{"compound": "Ti5TaC5 (titanium tantalum carbide)", "space_group": "C2/m", "system": "(20-1) surface, Ti-terminated, with TaC3 beneath", "method": "r2SCAN", "electron work function [eV]": 3.80}
{"compound": "Ge7Si25", "space_group": "P1", "system": "(02-3) surface, ending in Ge5Si11 over Ge2Si14, from the bulk band edges", "method": "r2SCAN", "ionization energy [eV]": 5.02}